First-principles data

MnCuN in P4/nmm (at 12 GPa) was studied in HSE06 (remark: doubtful: it relaxed to a cell whose proportions differ from the given one's by over 8%), where its calculated bandgap energy equals 0.00 eV.

Rh3Ga in Fmmm was studied in HSE06, where its calculated bandgap energy equals 0.00 eV.

Within HSEsol, TiSnS3Se in Pm is found to have a calculated bandgap energy of 0.00 eV.

Within DD-r2SCANH, CuAu-ordered Ga0.5Al0.5N (at 3 GPa) is found to have a calculated bandgap energy of 4.92 eV.